Cu incorporated on the Mn sublattice (Cu<sub>Mn</sub>) in VMnRuCo (F-43m) (1 in every 8 substituted) was studied in DFT (PBEsol), where its length of lattice vector a equals 5.803 Å, its mean distance between the dopant and its 8 nearest neighbours equals 2.537 Å and its relative variation of the volume per atom equals -0.444 %. Within vdW-DF2, Ti2CO (I41/amd) (remark: doubtful: it includes the strain energy of another functional's geometry) is found to have a ΔH<sub>f</sub> of -1.88 eV per atom.